Computed values

Sr$_2$TaMoO$_6$ (Fm$\bar{3}$m, #225) by r2SCAN+U -> mean Bader effective charge Q$_B$ of Sr 1.65 e, mean Bader effective charge Q$_B$ of Ta 2.96 e, mean Bader effective charge Q$_B$ of Mo 2.01 e, mean Bader effective charge Q$_B$ of O -1.38 e
dinickel germanide (P2$_1$/m, #11) by DFT (r2SCAN) -> mean Bader effective charge Q$_B$ of Ni -0.05 e, mean Bader effective charge Q$_B$ of Ge 0.11 e
LiNpZrSe4 (Imma) by r2SCAN+rVV10 -> mean Bader effective charge Q$_B$ of Li 0.89 e, mean Bader effective charge Q$_B$ of Np 1.80 e, mean Bader effective charge Q$_B$ of Zr 2.05 e, mean Bader effective charge Q$_B$ of Se -1.19 e
LaY$_{15}$O$_{24}$ (C2, #5) by DFT (r2SCAN) -> mean Bader effective charge Q$_B$ of La 2.09 e, mean Bader effective charge Q$_B$ of Y 2.21 e, mean Bader effective charge Q$_B$ of O -1.47 e
C$_8$H$_8$ClN$_3$O$_5$Ru (P$\bar{1}$, #2) by r2SCAN+rVV10 -> mean Bader effective charge Q$_B$ of Ru 1.14 e, mean Bader effective charge Q$_B$ of C 0.81 e, mean Bader effective charge Q$_B$ of O -1.10 e, mean Bader effective charge Q$_B$ of N -1.09 e, mean Bader effective charge Q$_B$ of H 0.22 e, mean Bader effective charge Q$_B$ of Cl -0.62 e
H-type lanthanum pyrosilicate by DFT (r2SCAN) -> mean Bader effective charge Q$_B$ of La 2.26 e, mean Bader effective charge Q$_B$ of Si 3.31 e, mean Bader effective charge Q$_B$ of O -1.59 e
orthorhombic elemental iodine by r2SCAN+rVV10 -> mean Bader effective charge Q$_B$ of I 0.00 e
Na2PdCl6 (P21/c) by DFT (r2SCAN) -> mean Bader effective charge Q$_B$ of Na 0.90 e, mean Bader effective charge Q$_B$ of Pd 1.04 e, mean Bader effective charge Q$_B$ of Cl -0.47 e